{"formula": "Ga₃InBP₅", "sg": "#160", "case": "-0.75% equibiaxial strain in (112̄0)", "xc": "GFN1-xTB (tight binding)", "strain-induced change in total energy [meV per atom]": 1.072, "direction-averaged in-plane stress σ_ip (positive for tension) [GPa]": -1.107}
{"formula": "InRh₂Mn", "sg": "#123", "case": "-1% equibiaxial strain in (001)", "xc": "DFT (r2SCAN)", "(001) out-of-plane strain [%]": 1.065}
{"formula": "RuZr₄Si₄", "sg": "#12", "case": "+2.4% [010]/[001] shear strain", "xc": "DFT (r2SCAN)", "mean NN distance [Å]": 2.541, "min. Ru–1NN distance [Å]": 2.369, "largest Ru–ligand distance in the first coordination shell [Å]": 2.408}
{"formula": "KInC2O6", "sg": "R-3", "xc": "PBEsol+D3(BJ)", "remark": "doubtful", "electron band mass [m₀]": 0.97}